{"formula": "InRhRuHf", "sg": "F-43m", "case": "neutral Hf vacancy, cell size N_atoms = 32", "xc": "DFT (r2SCAN)", "average displacement of first-nearest-neighbor atoms away from the defect site [Å]": 0.007, "largest displacement of a host atom [Å]": 0.062}
{"formula": "quadruple perovskite Cu3Fe4YO12", "sg": "Im-3", "case": "neutral Cu vacancy, cell size N_atoms = 40", "xc": "DFT (r2SCAN)", "remark": "doubtful", "average displacement of first-nearest-neighbor atoms away from the defect site [Å]": 0.167, "largest displacement of a host atom [Å]": 0.170}
{"formula": "MoW5N6", "sg": "P3m1", "case": "neutral N vacancy (site 3 of 6), cell size N_atoms = 48", "xc": "DFT (r2SCAN)", "average displacement of first-nearest-neighbor atoms away from the defect site [Å]": -0.108, "largest displacement of a host atom [Å]": 0.124}
{"formula": "SnV4Ta3", "sg": "P4/mmm", "case": "neutral Sn-on-vanadium antisite, cell size N_atoms = 32", "xc": "DFT (r2SCAN)", "average displacement of first-nearest-neighbor atoms away from the defect site [Å]": 0.052, "largest displacement of a host atom [Å]": 0.153}
{"formula": "Al8Cu2IrRu", "sg": "P422", "case": "neutral Cu vacancy (next to 8 Al and 2 Ir), cell size N_atoms = 48", "xc": "DFT (r2SCAN)", "average displacement of first-nearest-neighbor atoms away from the defect site [Å]": -0.056, "largest displacement of a host atom [Å]": 0.096}
{"formula": "GaZn3Pt4Sr2", "sg": "P-4m2", "case": "neutral Pt vacancy (site 1 of 3), cell size N_atoms = 30", "xc": "DFT (r2SCAN)", "average displacement of first-nearest-neighbor atoms away from the defect site [Å]": -0.121, "largest displacement of a host atom [Å]": 0.152}
{"formula": "Ga3In2P4As", "sg": "Cm", "case": "neutral In vacancy (next to 3 As and 1 P), cell size N_atoms = 30", "xc": "DFT (r2SCAN)", "average displacement of first-nearest-neighbor atoms away from the defect site [Å]": -0.398, "largest displacement of a host atom [Å]": 0.452}
{"formula": "In8P4As3Sb", "sg": "P3m1", "case": "neutral In-on-P antisite (site 4 of 4), cell size N_atoms = 48", "xc": "DFT (r2SCAN)", "average displacement of first-nearest-neighbor atoms away from the defect site [Å]": 0.157, "largest displacement of a host atom [Å]": 0.218}
{"formula": "AgNiCa2C", "sg": "P4/mmm", "case": "neutral C-on-Ni antisite, cell size N_atoms = 30", "xc": "DFT (r2SCAN)", "average displacement of first-nearest-neighbor atoms away from the defect site [Å]": -0.436, "largest displacement of a host atom [Å]": 0.436}
{"formula": "Ga3ZnIr4Ca2", "sg": "P-4m2", "case": "neutral Ir-on-Zn antisite, cell size N_atoms = 40", "xc": "DFT (r2SCAN)", "average displacement of first-nearest-neighbor atoms away from the defect site [Å]": 0.013, "largest displacement of a host atom [Å]": 0.032}
{"formula": "Mo3WS4Te4", "sg": "P-6m2", "case": "neutral Mo vacancy (next to 6 Te), cell size N_atoms = 48", "xc": "r2SCAN+rVV10", "average displacement of first-nearest-neighbor atoms away from the defect site [Å]": -0.097, "largest displacement of a host atom [Å]": 0.103}
{"formula": "Y2SrTe4", "sg": "P2/m", "case": "neutral Sr vacancy, cell size N_atoms = 28", "xc": "DFT (r2SCAN)", "average displacement of first-nearest-neighbor atoms away from the defect site [Å]": -0.003, "largest displacement of a host atom [Å]": 0.142}
{"formula": "SnIr2Ba2Si", "sg": "P4mm", "case": "neutral Ir vacancy, cell size N_atoms = 24", "xc": "DFT-PBEsol", "average displacement of first-nearest-neighbor atoms away from the defect site [Å]": -0.347, "largest displacement of a host atom [Å]": 0.596}
{"formula": "Pd2Ca2Si", "sg": "Fdd2", "case": "neutral Si vacancy, cell size N_atoms = 30", "xc": "DFT (r2SCAN)", "average displacement of first-nearest-neighbor atoms away from the defect site [Å]": 0.006, "largest displacement of a host atom [Å]": 0.080}
{"formula": "Ni2ScAsO6", "sg": "R3", "case": "neutral Ni vacancy (site 1 of 2), cell size N_atoms = 40", "xc": "DFT-PBEsol", "average displacement of first-nearest-neighbor atoms away from the defect site [Å]": 0.101, "largest displacement of a host atom [Å]": 0.228}
{"formula": "Cd4SSe3", "sg": "Pmm2", "case": "neutral Cd vacancy (next to 2 S and 2 Se), cell size N_atoms = 32", "xc": "DFT (r2SCAN)", "average displacement of first-nearest-neighbor atoms away from the defect site [Å]": -0.116, "largest displacement of a host atom [Å]": 0.198}
{"formula": "GaFeV3Se8", "sg": "R3m", "case": "neutral vanadium vacancy, cell size N_atoms = 26", "xc": "DFT (r2SCAN)", "average displacement of first-nearest-neighbor atoms away from the defect site [Å]": -0.004}
{"formula": "Ru2CaBGe2", "sg": "P4/mmm", "case": "neutral B vacancy, cell size N_atoms = 24", "xc": "DFT (r2SCAN)", "average displacement of first-nearest-neighbor atoms away from the defect site [Å]": 0.096, "largest displacement of a host atom [Å]": 0.096}
{"formula": "ZrTi2GeO8", "sg": "Cmm2", "case": "neutral Ti-on-Ge antisite, 48-atom cell", "xc": "DFT (r2SCAN)", "average displacement of first-nearest-neighbor atoms away from the defect site [Å]": 0.052, "largest displacement of a host atom [Å]": 0.130}
{"formula": "Sn3Ge2Si3", "sg": "Pmm2", "case": "neutral Si-on-Sn antisite (site 2 of 3), cell size N_atoms = 32", "xc": "DFT (r2SCAN)", "average displacement of first-nearest-neighbor atoms away from the defect site [Å]": -0.165, "largest displacement of a host atom [Å]": 0.174}
{"formula": "Zn2AuMn", "sg": "I-4m2", "case": "neutral Zn-on-Mn antisite, cell size N_atoms = 32", "xc": "DFT-PBEsol", "average displacement of first-nearest-neighbor atoms away from the defect site [Å]": 0.008, "largest displacement of a host atom [Å]": 0.024}
{"formula": "Ga4InBP6", "sg": "P1", "case": "neutral P vacancy (site 6 of 6), cell size N_atoms = 24", "xc": "DFT (r2SCAN)", "average displacement of first-nearest-neighbor atoms away from the defect site [Å]": -0.275, "largest displacement of a host atom [Å]": 0.606}
{"formula": "AlAg7", "sg": "P4/mmm", "case": "neutral Al vacancy, cell size N_atoms = 32", "xc": "DFT (r2SCAN)", "average displacement of first-nearest-neighbor atoms away from the defect site [Å]": -0.006, "largest displacement of a host atom [Å]": 0.025}
{"formula": "IrLuBa2O6", "sg": "Fm-3m", "case": "neutral Ba vacancy, cell size N_atoms = 30", "xc": "DFT (r2SCAN)", "average displacement of first-nearest-neighbor atoms away from the defect site [Å]": 0.059, "largest displacement of a host atom [Å]": 0.107}
{"formula": "AlZn3", "sg": "I4/mmm", "case": "neutral Al vacancy, cell size N_atoms = 32", "xc": "DFT (r2SCAN)", "average displacement of first-nearest-neighbor atoms away from the defect site [Å]": -0.052, "largest displacement of a host atom [Å]": 0.070}
{"formula": "WV6Si", "sg": "Pm-3", "case": "neutral vanadium vacancy, cell size N_atoms = 32", "xc": "DFT (r2SCAN)", "average displacement of first-nearest-neighbor atoms away from the defect site [Å]": -0.010, "largest displacement of a host atom [Å]": 0.325}
{"formula": "Pt3RuSr2Ge4", "sg": "P-4m2", "case": "neutral Pt vacancy (5-fold site), cell size N_atoms = 30", "xc": "DFT (r2SCAN)", "average displacement of first-nearest-neighbor atoms away from the defect site [Å]": -0.110, "largest displacement of a host atom [Å]": 0.184}
{"formula": "SnGa3Co4", "sg": "R-3m", "case": "neutral Co-on-Ga antisite (8-fold site), cell size N_atoms = 32", "xc": "DFT (r2SCAN)", "average displacement of first-nearest-neighbor atoms away from the defect site [Å]": -0.028, "largest displacement of a host atom [Å]": 0.028}
{"formula": "Zn8Mg3Ca", "sg": "Cm", "case": "neutral Zn vacancy (site 3 of 4), cell size N_atoms = 36", "xc": "DFT (r2SCAN)", "average displacement of first-nearest-neighbor atoms away from the defect site [Å]": -0.016, "largest displacement of a host atom [Å]": 0.160}
{"formula": "Pt2MoGe3", "sg": "Pmc21", "case": "neutral Pt vacancy (10-fold site), cell size N_atoms = 24", "xc": "DFT (r2SCAN)", "average displacement of first-nearest-neighbor atoms away from the defect site [Å]": -0.052, "largest displacement of a host atom [Å]": 0.143}
{"formula": "Ag2CdSnSe4", "sg": "Pm", "case": "neutral Sn-on-Cd antisite, 32-atom cell", "xc": "DFT (r2SCAN)", "average displacement of first-nearest-neighbor atoms away from the defect site [Å]": -0.062, "largest displacement of a host atom [Å]": 0.579}
{"formula": "Al11FeLa", "sg": "P-1", "case": "neutral Al vacancy (next to 10 Al), cell size N_atoms = 26", "xc": "DFT (r2SCAN)", "average displacement of first-nearest-neighbor atoms away from the defect site [Å]": -0.066, "largest displacement of a host atom [Å]": 0.193}